According to r²SCAN+rVV10, monoclinic BaAg$_2$SiTe$_2$Se$_2$ in C2 has a hole mass (at 6° from the normal to the ab plane) of 0.24 m_e, a hole mass (at 6° from a) of 0.42 m_e and a hole mass (along b) of 0.57 m_e.
According to r²SCAN+U+rVV10, trigonal RbVSbI$_6$ in P312 has a hole mass (in the ab plane) of 8.8 m_e and a hole mass (along c) of 5.0 m_e.
According to r²SCAN+U, tetragonal CrMoO$_4$F in P4/nmm has a hole mass (in the ab plane) of 2.6 m_e and a hole mass (along c) of 7.6 m_e.
According to r²SCAN+U, monoclinic MgV$_3$O$_8$ in P2$_1$/c has a hole mass (at 2° from c) of 16 m_e.